First-principles data

| crystal | space group | system | functional | Bader charge of the Pt atom (defect charge 0) [e] | Bader charge of the Pt atom (defect charge -1) [e] |
|---|---|---|---|---|---|
| zinc-blende cadmium(II) telluride | F4̄3m, #216 | Cd-site Pt (PtCd) | r2SCAN+rVV10 | -0.29 | -0.42 |